Simulation summary

Formula	Space group	Functional	Site-projected magnetic moment of Ce [Bohr magnetons]
Sr2CePaO6	P21/c	r²SCAN	0.93